Computed values

At the PET-MAD-S 1.6 (machine-learned potential) level, Ca$_{3}$LaSn$_{2}$ [P-3m1] (remark: doubtful: the cell and its end members may not have kept one structure) shows an energy of mixing from La2Sn and Ca2Sn in the P63/mmc structure of 30.06 meV/atom. According to DFT-PBE, CaLaSn [P6$_{3}$/mmc] (remark: doubtful: the cell and its end members may not have kept one structure) has an energy of mixing from La2Sn and Ca2Sn in the P63/mmc structure of 12.43 meV/atom.